Calculated properties

Crystal; Symmetry; Case; Method; Remark; Result
Cd3MgTe4; Amm2; -; r2SCAN+SOC; -; formation energy from the elements -0.68 eV per atom
CuAg; P-6m2; -; DFT (LDA); -; ΘD (elastic) 290.9 K
Pd5Mn; Cmmm; -; PET-OMat-S (machine-learned potential); -; average volume per atom 15.2 Å^3/atom
Al2GaN2P; P3m1; ε = -2.25% along [11-20], all other strain components zero; SevenNet-l3i5 (machine-learned potential); -; "E(ε) − E(0) 3.708 meV atom⁻¹; uniaxial stress σ (positive in tension) -3.987 GPa"
InAuS2; R-3m; +2% uniaxial strain parallel to [0001]; PBEsol on HSE06 bands+SOC; -; "μn (directional avg., T = 300 K) 313.5 cm²/Vs; μn (∥ stress, 300 K) 505.9 cm²/Vs; μn (⊥ stress, avg., 300 K) 217.3 cm²/Vs; isotropically averaged hole mobility (T = 300 K) 28.60 cm²/Vs; μh along the stress axis at 300 K 41.23 cm²/Vs; μp (⊥ stress, avg., 300 K) 22.28 cm²/Vs"
Sc4RuCo; I422; -; SOGGA; -; formation energy from the elements -0.30 eV per atom
Al3GaAs3Sb; P3m1; -; DFT-HSE06; -; computed Eg^dir 0.888 eV
GaRe3; Fm-3m; in the Mn3Ga lattice; DFT-PBEsol; doubtful; mean Fermi speed 4.191 10⁵ m/s
In2Sc2YN5; C2/m; -; PET-OMAD-S (machine-learned potential); -; compression modulus 179 GPa
Al2Se2S; Cm; in the Ga2Se2S lattice; rVV10; without LO-TO splitting; highest-frequency Γ mode without LO–TO splitting 419 cm⁻¹
TaMo4; I4/m; +1.2% biaxial strain in the (001) plane; CHGNet 0.3.0 (machine-learned potential); -; average volume per atom 16.4 Å^3/atom
RhRuZr4; P4/mmm; -; WC; -; average volume per atom 18.7 Å^3/atom
Ti6Ta3ZrHf2; Cmmm; in the Hf2ZrTa3Mn6 lattice; DFT-PBEsol; -; lowest optical-branch frequency at the BZ center (negative for an imaginary mode) 56.72 cm⁻¹
Ca2AuBi; Fm-3m; -2.25% biaxial strain in the (001) plane, other dimensions held; r2SCANh; -; "E(ε) − E(0) 10.86 meV atom⁻¹; mean in-plane normal stress in the tension-positive convention -2.974 GPa"
Cs2YLuS4; P-3m1; -; DFT-r2SCAN; without LO-TO splitting; highest-frequency Γ mode without LO–TO splitting 305 cm⁻¹
NbTaZr2Ge2; P-4m2; -; DFT-PBEsol; -; "electronic density of states near the Fermi level (within about 0.2 eV) 0.396 states/eV per atom; G_VRH 52.19 GPa; E_Hill 141.3 GPa; second-order elastic constant C11 201.8 GPa; second-order elastic constant C12 195.8 GPa; second-order elastic constant C13 81.99 GPa"